| Compound | Symmetry | Method | Result |
|---|---|---|---|
| GeSi11C12 | P31m, trigonal | DFT (r2SCAN) | elastic shear modulus 199 GPa; Young's modulus E 460 GPa |
| YPb2Sb2 | R-3m, rhombohedral | DFT (r2SCAN) | theoretical density 7.36 g/cm^3; decomposition energy (negative if stable) 177 meV/atom; E_coh 3.38 eV per atom; total density of states (TDOS) at EF 0.72 per eV per atom |